Compound, Space group, System, Method, Remark, Result
Na2Li4W3O12, P-1, -, DFT (r2SCAN), -, static dielectric constant κ 5
La2OS2, Ibam, "neutral O vacancy, 30-atom cell", DFT (r2SCAN), "doubtful: the moment doesn't fit the electron count, so bands are partly filled on this k-mesh", total magnetic moment per cell 0.892 Bohr magnetons; highest spin moment of any atom 0.050 Bohr magnetons
CoCu2Al2, I4mm, "(110) surface, 8.4 Å film", DFT (PBEsol), -, net magnetization 0.0 Bohr magnetons per atom
(110) TiNbO4 surface, I4_1md, 9.4 Å slab, DFT (r2SCAN), -, average nearest-neighbour interatomic distance 1.891 Å; geometric slab thickness excluding atomic radii 9.044 Å; shortest interatomic distance 1.808 Å
TiIrCuAl, F-43m, "neutral Cu-on-Al antisite, 32-atom cell", r2SCAN+SOC, -, density of states within about 0.4 eV of the Fermi energy 0.636 states/eV per atom
CdIn2O4, I4_1/amd, "Cu substituting for Cd (CuCd), sublattice concentration 1/4", DFT (PBEsol), -, energy of substitution 2.4 eV
(100) Ca2Pd2Cu surface, Immm, 4.2 Å slab, DFT (PBEsol), -, work function Φ 3.4 eV
La2Ni3IrGe4, P-4m2, "Mn substituting for Ni (5-fold site), 1 in 12", DFT (PBEsol), -, density of states within about 0.4 eV of the Fermi energy 0.614 states/eV per atom; spin polarization near the Fermi level -5.43 %; highest spin moment of any atom 2.434 Bohr magnetons
CaMnRuGe2, I-4m2, -, hybrid DFT (HSE06), -, net magnetization 0.6 Bohr magnetons per atom
(101) LaAgF4 surface, P4/mmm, 6.6 Å slab, hybrid DFT (HSE06), -, average nearest-neighbour interatomic distance 2.386 Å; geometric slab thickness excluding atomic radii 5.106 Å; shortest interatomic distance 2.296 Å
Ga3Al3AsSb5, Pm, "neutral Ga vacancy (site 3 of 3), 24-atom cell", hybrid DFT (HSE06), -, theoretical widest band gap in the vicinity of the Fermi level 0.610 eV; theoretical ε(lowest unoccupied) − ε(highest occupied) 0.000 eV
Ni10HgAu, C2/m, -, DFT (PBEsol), -, formation energy per atom 0.1 eV per atom